Simulation summary

compound & space group & system & method & double donor level (2+/+) above E$_v$ [eV] & double donor level (2+/+) below E$_c$ [eV] & donor level (+/0) above E$_v$ [eV] & donor level (+/0) below E$_c$ [eV] \\
\hline
PdSO$_4$ & C2/c, No. 15 & carbon incorporated on the oxygen sublattice (C$_{O}$), at (0.17, 0.06, 0.79), Wyckoff 8f & hybrid DFT (HSE06) & 0.14 & 3.01 & 0.70 & 2.46 \\